Computed values

- MgCoB (space group P4/nmm): DFT-HSE06 (remark: doubtful: it includes the strain energy of another functional's geometry) formation energy -0.03 eV per atom
- CdZn3S3Se (space group R3m), +3% shear strain between [0001] and [11-20]: DFT-PBEsol lowest optical phonon at the zone centre (negative if imaginary) 40.82 cm⁻¹
- AgBi₃S₆ (space group P1̄): DFT-r2SCAN formation energy -0.25 eV per atom
- Al4AsS3 (space group I4/mmm): DFT-PBEsol (remark: without LO-TO splitting) highest zone-center phonon frequency 290 cm⁻¹
- Cl₆Cs₂S (space group Fm3̄m): AK13 mean electron effective mass 1.49 electron masses
- AlLaZnIn2 (space group I4mm): AM05 theoretical band gap 0.00 eV
- BaCaGe₄O₁₀ (space group P1): rigid-ion Morse (force field) (remark: doubtful) shear modulus (Hill average) 42.36 GPa, Young's modulus (Hill average) 115.5 GPa, highest zone-centre vibration of the computed cell 905.4 cm⁻¹, Poisson's ratio (Hill average) 0.363, longitudinal speed of sound in a polycrystal 6.122 km/s, transverse speed of sound in a polycrystal 2.837 km/s
- As₂Ba₂Sr (space group P3̄m1): DD-RSH-CAM theoretical band gap 1.11 eV
- Al₂In₃P₃Sb₂ (space group Imm2): r2SCAN+D3(BJ) volume 26.3 Å³ per atom
- copper metasilicate (space group Pmma), +1.5% uniaxial strain along [010]: HSE06+D3(BJ) (remark: not the ground state; without LO-TO splitting) highest zone-center phonon frequency 1119 cm⁻¹
- AgAu (space group P6̄m2): DFT-HSE06 volume 22.0 Å³ per atom
- Ca₂Hf₂La₄NO (space group I4/mmm): DFT-PBEsol (remark: without LO-TO splitting) highest zone-center phonon frequency 416 cm⁻¹
- Mn₅S₄Se (space group Cm), on the lattice of Cd5S4Se: DFT-PBEsol net magnetic moment 2.50 μB per atom
- O₂PdRh delafossite: DFT-PBEsol density of states within about 0.4 eV of the Fermi level 0.291 states/eV per atom
- GaIn₄Sb₅ (space group R3m): DFT-r2SCAN elastic constant C33 87.49 GPa, elastic constant C44 21.14 GPa, Poisson's ratio (Hill average) 0.277, Vickers hardness (empirical estimate) 3.561 GPa, longitudinal speed of sound in a polycrystal 3.706 km/s, transverse speed of sound in a polycrystal 2.059 km/s
- FeB4 (space group Immm): DFT (LDA) density of states within about 0.2 eV of the Fermi level 0.200 states/eV per atom